Computed values

With SevenNet-l3i5 (machine-learned potential), we obtain for CrPt6Tl (space group P4/mmm) a volume of 16.1 Å³/atom.
With PBEsol, we obtain for Mg₃GaSn₄ (space group Pmmm, #47) a volume of 22.9 Å³/atom.